{"formula": "MgO", "sg": "Fm-3m", "case": "Ti_Mg-H_i complex, charge 0, spin 1/2, about Cs symmetry, nucleus: Mg with 1 H at 1.84 Å and 6 O at 2.09 to 2.26 Å, 2.87 Å from the atom with the most spin, mean of 2 alike", "xc": "PBEsol on HSE06 geometries", "remark": "the isotropic part lacks core polarization", "isotropic ²⁵Mg hyperfine coupling a [MHz]": -0.03, "axial ²⁵Mg hyperfine coupling b (A∥ = a + 2b) [MHz]": -0.28}
{"formula": "sapphire (Al2O3)", "case": "Mg_Al-Cu_i complex, charge -1, spin 1/2, about C3 symmetry, nucleus: Mg with 6 O at 1.91 to 2.20 Å, part of the defect, 2.48 Å from the atom with the most spin", "xc": "PBEsol on HSE06 geometries", "remark": "this charge is never the stable one; the isotropic part lacks core polarization", "isotropic ²⁵Mg hyperfine coupling a [MHz]": -1.32, "axial ²⁵Mg hyperfine coupling b (A∥ = a + 2b) [MHz]": -0.06}
{"formula": "4H-SiC", "case": "Mg_Si-P_C complex, 4H polytype, charge +1, spin 1, on the quasi-cubic site of C and the quasi-cubic site of Si, about Cs symmetry, nucleus: Mg with 4 C at 2.02 to 2.44 Å and 1 P at 2.36 Å, part of the defect, 2.11 Å from the atom with the most spin", "xc": "r2SCAN on HSE06 geometries", "remark": "the isotropic part lacks core polarization", "isotropic ²⁵Mg hyperfine coupling a [MHz]": -2.05, "axial ²⁵Mg hyperfine coupling b (A∥ = a + 2b) [MHz]": -1.37}